PBEsol on HSE06 geometries predicts that C on O's site next to Si on Hf's site in monoclinic HfO2 [P21/c] (charge -1, spin 1/2, on the O site with 4 Hf at a mean 2.20 Å, about C1 symmetry, nucleus: O with 3 Hf at 2.03 to 2.14 Å, 3.06 Å from the atom with the most spin) (remark: this charge is never the stable one) has a ¹⁷O A_iso of -6.90 MHz, an anisotropic part b of the ¹⁷O hyperfine interaction (A∥ = a_iso + 2b) of -3.93 MHz, a nuclear quadrupole coupling constant of ¹⁷O of -0.70 MHz and a ∫(ρ↑ − ρ↓) dV over the atom's Voronoi cell of 0.031 electrons.